DFT results

* ordered Sc₀.₅In₀.₅N (P2/m, no. 10), O-for-N substitution (O_N) (site 3 of 4), 1 of 12 replaced: DFT-r2SCAN substitution energy E_sub -1.91 eV
* eta-AuSn₄(001) surface (Ccce, no. 68), slab thickness = 13.0 Å: DFT-PBEsol electron work function 4.25 eV